Computed values

LDA gives Ag1 Mg1 O6 S1 Se1 [No. 8] (remark: doubtful: it includes the strain energy of another functional's geometry) an E_mix (ref. MgAgSe2O6 and MgAgS2O6, both C2/m) of 34.59 meV atom⁻¹.